Compound, Space group, Functional, Result
Co2OF3, "C2/m, No. 12", r2SCAN+U, ⟨q_Bader⟩(Co) 1.68 e; ⟨q_Bader⟩(O) -1.07 e; ⟨q_Bader⟩(F) -0.76 e
Sr2ZnCoO2S2, "P3m1, No. 156", r²SCAN, ⟨q_Bader⟩(Sr) 1.57 e; ⟨q_Bader⟩(Zn) 1.03 e; ⟨q_Bader⟩(Co) 0.99 e; ⟨q_Bader⟩(O) -1.39 e; ⟨q_Bader⟩(S) -1.18 e
SrLa2YSe4, P2/m, r2SCAN+rVV10, ⟨q_Bader⟩(Sr) 1.40 e; ⟨q_Bader⟩(La) 1.53 e; ⟨q_Bader⟩(Y) 1.77 e; ⟨q_Bader⟩(Se) -1.56 e
CoNi2, "C2/c, No. 15", r²SCAN, ⟨q_Bader⟩(Co) 0.17 e; ⟨q_Bader⟩(Ni) -0.09 e
LiTl3Pu2S6, C2/m, r2SCAN+rVV10, ⟨q_Bader⟩(Li) 0.91 e; ⟨q_Bader⟩(Tl) 0.60 e; ⟨q_Bader⟩(Pu) 1.94 e; ⟨q_Bader⟩(S) -1.10 e
CsFeF3, "Cmmm, No. 65", r2SCAN+U, ⟨q_Bader⟩(Cs) 0.91 e; ⟨q_Bader⟩(Fe) 1.60 e; ⟨q_Bader⟩(F) -0.84 e
La2HBr3, "C2/m, No. 12", r2SCAN+rVV10, ⟨q_Bader⟩(La) 1.51 e; ⟨q_Bader⟩(H) -0.84 e; ⟨q_Bader⟩(Br) -0.73 e
C12H11IN2S, "Cc, No. 9", r2SCAN+rVV10, ⟨q_Bader⟩(C) 0.17 e; ⟨q_Bader⟩(H) 0.09 e; ⟨q_Bader⟩(N) -1.34 e; ⟨q_Bader⟩(S) 0.43 e; ⟨q_Bader⟩(I) -0.73 e
LiYbFeF6, "P-1, No. 2", r2SCAN+U, ⟨q_Bader⟩(Li) 0.92 e; ⟨q_Bader⟩(Yb) 2.22 e; ⟨q_Bader⟩(Fe) 1.75 e; ⟨q_Bader⟩(F) -0.82 e
C13H13F2NO5, "P-1, No. 2", r2SCAN+rVV10, ⟨q_Bader⟩(C) 0.35 e; ⟨q_Bader⟩(H) 0.08 e; ⟨q_Bader⟩(O) -0.90 e; ⟨q_Bader⟩(N) 0.32 e; ⟨q_Bader⟩(F) -0.68 e
AgGa6Sn, "P-1, No. 2", r²SCAN, ⟨q_Bader⟩(Ag) -0.27 e; ⟨q_Bader⟩(Ga) 0.03 e; ⟨q_Bader⟩(Sn) 0.07 e
La4Pd2O, I4/mmm, r²SCAN, ⟨q_Bader⟩(La) 1.33 e; ⟨q_Bader⟩(Pd) -1.93 e; ⟨q_Bader⟩(O) -1.44 e